1. CdSnS2 [P63mc], (11-20) surface, 6.0 Å film: LDA (remark: doubtful: it includes the strain energy of another functional's geometry) surface energy per unit area 0.45 J/m2